DFT results

PBEsol (partly with r²SCAN force constants) + T-matrix and Boltzmann transport predicts that an iron dopant on a tin site in tetragonal rutile tin dioxide (defect conc. 1E20/cm3, q = +1, 3 unpaired e⁻, excl. free-carrier scattering) (remark: the same calculation in r2SCAN missed its lab check on dopants that give free carriers; the defect's scattering is probably a little low; leaves out scattering by the defect's spin or reorientation; the change in the bonds probably reaches beyond the atoms calculated; sensitive to a small gap between the defect's levels) has a mean phonon-defect scattering rate τ⁻¹ at a frequency of 1.5 THz of 0.74 ns⁻¹, a mean phonon-defect scattering rate τ⁻¹ at a frequency of 2 THz of 3.0 ns⁻¹, a mean phonon-defect scattering rate τ⁻¹ at a frequency of 3 THz of 46 ns⁻¹, a mean phonon-defect scattering rate τ⁻¹ at a frequency of 4 THz of 44 ns⁻¹, a mean phonon-defect scattering rate τ⁻¹ at a frequency of 6 THz of 78 ns⁻¹ and a mean phonon-defect scattering rate τ⁻¹ at a frequency of 8 THz of 130 ns⁻¹. detailed balance with unit sticking on optB88-vdW//rev-vdW-DF2 predicts that adsorbed H2O2 on Rh(111) (remark: the same calculation in rev-vdW-DF2 missed its lab check on binding energies; some starts fell apart, so it may be short-lived) has a log10 of the rate constant for desorption in s⁻¹ at 200 °C of 8.9, a log10 of the rate constant for desorption in s⁻¹ at 300 °C of 9.9 and a log10 of the rate constant for desorption in s⁻¹ at 400 °C of 10.7.